Computed values

| compound | space group | functional | result |
|---|---|---|---|
| BaZnSi3O8 | P-1 | DFT-r2SCAN | Ba 5p orbital occupancy per atom 5.9; occupied Ba 5p band center relative to the valence band maximum -10.34 eV; Zn 3d orbital occupancy per atom 9.9; occupied Zn 3d band center relative to the valence band maximum -3.43 eV; Si 3p orbital occupancy per atom 0.9; occupied Si 3p band center relative to the valence band maximum -4.70 eV |
| orthorhombic Ca2LaZn3 | Cmmm | DFT-r2SCAN | La 5d orbital occupancy per atom 3.1; lanthanum 5d band centre (filled states only, Fermi level at zero) -1.60 eV; La 4f orbital occupancy per atom 0.2; lanthanum 4f band centre (filled states only, Fermi level at zero) -0.83 eV; Zn 3d orbital occupancy per atom 10; zinc 3d band centre (filled states only, Fermi level at zero) -7.21 eV |
| cubic V6AlGe | Pm-3 | DFT-r2SCAN | V 3d orbital occupancy per atom 4.0; vanadium 3d band centre (filled states only, Fermi level at zero) -1.44 eV; Al 3p orbital occupancy per atom 2.6; aluminum 3p band centre (filled states only, Fermi level at zero) -2.61 eV; Ge 4s orbital occupancy per atom 1.3; germanium 4s band centre (filled states only, Fermi level at zero) -9.58 eV |
| orthorhombic HfNbSb | Pnma | DFT-r2SCAN | Hf 5d orbital occupancy per atom 3.2; hafnium 5d band centre (filled states only, Fermi level at zero) -2.57 eV; Nb 4d orbital occupancy per atom 4.5; niobium 4d band centre (filled states only, Fermi level at zero) -2.36 eV; Sb 5s orbital occupancy per atom 1.4; antimony 5s band centre (filled states only, Fermi level at zero) -11.03 eV |
| Rb3Sr2SbO6 | C2/m | DFT-r2SCAN | Rb 4p orbital occupancy per atom 5.9; occupied Rb 4p band center relative to the valence band maximum -10.23 eV; Sb 5s orbital occupancy per atom 0.8; occupied Sb 5s band center relative to the valence band maximum -6.71 eV; Sb 5p orbital occupancy per atom 1.1; occupied Sb 5p band center relative to the valence band maximum -3.36 eV |
| hexagonal LiBrO4·3H2O | P6_3mc | r2SCAN+rVV10 | H 1s orbital occupancy per atom 0.4; occupied H 1s band center relative to the valence band maximum -6.05 eV; Br 4p orbital occupancy per atom 1.7; occupied Br 4p band center relative to the valence band maximum -6.26 eV; O 2p orbital occupancy per atom 4.9; occupied O 2p band center relative to the valence band maximum -2.46 eV |
| rhombohedral La2Mg16Ag | R3m | DFT-r2SCAN | La 5d orbital occupancy per atom 3.0; lanthanum 5d band centre (filled states only, Fermi level at zero) -1.16 eV; La 4f orbital occupancy per atom 0.1; lanthanum 4f band centre (filled states only, Fermi level at zero) -0.82 eV; Ag 4d orbital occupancy per atom 9.9; silver 4d band centre (filled states only, Fermi level at zero) -4.79 eV |
| V6RhSi | Pm-3 | DFT-r2SCAN | V 3d orbital occupancy per atom 4.0; vanadium 3d band centre (filled states only, Fermi level at zero) -1.83 eV; Rh 4d orbital occupancy per atom 8.1; rhodium 4d band centre (filled states only, Fermi level at zero) -3.86 eV; Si 3p orbital occupancy per atom 3.2; silicon 3p band centre (filled states only, Fermi level at zero) -3.96 eV |
| monoclinic C7H3Cl2N | C2/m | r2SCAN+rVV10 | Cl 3p orbital occupancy per atom 5.0; occupied Cl 3p band center relative to the valence band maximum -2.97 eV |
| BaMg2Bi2 | Fddd | r2SCAN+rVV10 | Ba 5p orbital occupancy per atom 6.0; occupied Ba 5p band center relative to the valence band maximum -14.13 eV; Bi 6s orbital occupancy per atom 1.8; occupied Bi 6s band center relative to the valence band maximum -10.46 eV; Bi 6p orbital occupancy per atom 4.9; occupied Bi 6p band center relative to the valence band maximum -1.86 eV |
| Ba2PaWO6 | Fm-3m | r2SCAN+U | Ba 5p orbital occupancy per atom 5.9; occupied Ba 5p band center relative to the valence band maximum -13.69 eV; Pa 6d orbital occupancy per atom 1.7; occupied Pa 6d band center relative to the valence band maximum -5.35 eV; Pa 5f orbital occupancy per atom 1.6; occupied Pa 5f band center relative to the valence band maximum -4.16 eV |
| triclinic C13H10Ag3As2NO5 | P-1 | r2SCAN+rVV10 | As 4p orbital occupancy per atom 1.4; occupied As 4p band center relative to the valence band maximum -6.04 eV; O 2p orbital occupancy per atom 4.9; occupied O 2p band center relative to the valence band maximum -3.96 eV; N 2p orbital occupancy per atom 3.7; occupied N 2p band center relative to the valence band maximum -4.06 eV |
| BiGa2AlS6 | C2/c | DFT-r2SCAN | Al 3p orbital occupancy per atom 1.6; S 3p orbital occupancy per atom 4.7; occupied S 3p band center relative to the valence band maximum -2.35 eV |
| monoclinic KLiPuCl5 | C2/c | r2SCAN+U | K 3p orbital occupancy per atom 6.0; occupied K 3p band center relative to the valence band maximum -12.77 eV; Pu 6d orbital occupancy per atom 1.8; Pu 5f orbital occupancy per atom 5.2; occupied Pu 5f band center relative to the valence band maximum -0.55 eV; Cl 3p orbital occupancy per atom 5.5 |
| monoclinic Ba2Ni2Ga | C2/c | DFT-r2SCAN | Ba 5p orbital occupancy per atom 6.0; barium 5p band centre (filled states only, Fermi level at zero) -13.92 eV; Ni 3d orbital occupancy per atom 9.0; nickel 3d band centre (filled states only, Fermi level at zero) -1.46 eV; Ga 4s orbital occupancy per atom 1.5; gallium 4s band centre (filled states only, Fermi level at zero) -6.45 eV |
| tetragonal ZrNbCu2Sn4 | P4mm | DFT-r2SCAN | Zr 4d orbital occupancy per atom 3.3; zirconium 4d band centre (filled states only, Fermi level at zero) -2.07 eV; Nb 4d orbital occupancy per atom 4.5; niobium 4d band centre (filled states only, Fermi level at zero) -2.14 eV; Cu 3d orbital occupancy per atom 9.7; copper 3d band centre (filled states only, Fermi level at zero) -3.34 eV |